Calculated properties

With BEEF-vdW on rescaled rev-vdW-DF2 geometries, we obtain for subsurface interstitial Cl under the Ni-terminated δ-Ni2Si(100) surface (axes b < a < c, 1.9 Cl atoms/nm², most stable site 2.15 to 4.3 Å deep) (remark: the same calculation in rev-vdW-DF2 missed its lab check on pure metals; a whole plane shifted sideways, so it may depend on the slab's size; metastable, as a structure with a displaced host atom lies over 1 eV lower) an energy referenced to chlorine adsorbed on the surface of 7.52 eV.